Calculated properties

DFT (r2SCAN) run on Co-segregated Cu(111)/Ti(0001) coincidence interface, areal solute density 1/0.66 nm⁻², commensurate 4:3 surface cells, θ = 30°, ε(Ti) = -0.6%, -0.6% (remark: not checked against measurements; an idealized interface, with no sites tried inside the Ti; the conductor would break within itself first) finished: energy of segregation to the free titanium fracture surface from substitutional solution in bulk copper (negative when exothermic) = -0.25 eV
DFT (r2SCAN) run on Ga at the Σ17 (410)[001] symmetric tilt grain boundary in fcc Cu, one solute atom per 0.79 nm² (remark: not checked against measurements) finished: free-surface segregation energy, ΔE_seg^FS, relative to substitutional solute in bulk Cu, for the lowest-energy site on either fracture surface (negative = segregation favored) = -0.49 eV